{"formula": "bare W(110)", "case": "reaction Hf(NMe2)4 → Hf(NMe2)3* + NMe2* (Hf(NMe2)4 = tetrakis(dimethylamido)hafnium) at a full inhibitor layer of imidazole (bound by imidazole → C3H3N2* + ½ H2; 6.1 per nm²), 1.48 nm² cell", "xc": "optB88-vdW//r2SCAN+rVV10", "remark": "not checked against measurements; from a constrained structure, not a true saddle", "transition-state energy relative to the separated reactants [eV]": 4.97, "energy barrier with respect to the adsorbed state [eV]": 5.83, "change in transition-state energy due to the inhibitor (inhibited − uninhibited, most favorable site on each) [eV]": 7.93}
{"formula": "O-terminated TiN(111) with 1 ML O on the sites of the next N layer and H on 1/3 of the O atoms", "case": "reaction O-H* + MoO2(acac)2 → O-MoO2(acac)* + Hacac (MoO2(acac)2 = bis(acetylacetonato)dioxomolybdenum), 1.62 nm² supercell", "xc": "RPBE//r2SCAN+rVV10", "remark": "r2SCAN+rVV10 missed its lab check on barriers; a structure isn't fully relaxed; other bonds change too; the path was followed in a higher electronic state", "transition-state energy relative to the separated reactants [eV]": 1.81}
{"formula": "SiO2(101) (α-cristobalite, 4.9 single SiOH/nm²)", "case": "tetrakis(ethylmethylamido)hafnium adsorbed, supercell area 1.63 nm², p_gas = 10 Pa", "xc": "transition-state theory on r2SCAN+rVV10", "remark": "not checked against measurements", "log10 θ_mol,eq (fractional, non-reactive) at 250 °C": -5.7}
{"formula": "amorphous HfO2 with 6.7 OH per nm²", "case": "HfCl4 adsorbed on a full inhibitor layer of hexafluoroacetylacetone (enol) (bound by Hhfac + OH* → C5HO2F6* + H2O; 2.5 per nm²), less one molecule per cell,, 1.19 nm² cell, gas at 10 Pa", "xc": "transition-state theory on ωB97M-V//r2SCAN+rVV10", "remark": "not checked against measurements; one patch of a glass that a learned potential made; the reference layer relaxed to a lower form; with estimated vibrations", "log10 θ_mol,eq (fractional, non-reactive) at 250 °C": 0.0}
{"formula": "bare Ru(0001)", "case": "tris(acetylacetonato)ruthenium adsorbed on a full inhibitor layer of (dimethylamino)trimethylsilane (bound by SiMe3(NMe2) → SiC5H14N* + ½ H2; 1.9 per nm²), less one molecule per cell,, 1.57 nm² cell", "xc": "optB88-vdW//r2SCAN+rVV10", "remark": "not checked against measurements", "adsorption energy of the intact molecule, negative when bound [eV]": -1.12}
{"formula": "bare Cu(111)", "case": "reaction Ru(chd)(CO)3 → Ru(CO)3* + chd* (Ru(chd)(CO)3 = tricarbonyl(1,3-cyclohexadiene)ruthenium) at a full inhibitor layer of 3-hexyne (bound by hexyne → C6H9* + ½ H2; 2.7 per nm²), less one molecule per cell,, 1.48 nm² cell", "xc": "r2SCAN+rVV10", "remark": "the inhibitors move aside, over an unknown barrier", "QTAIM charge of the reacting Ru atom at the transition state [e]": 0.49}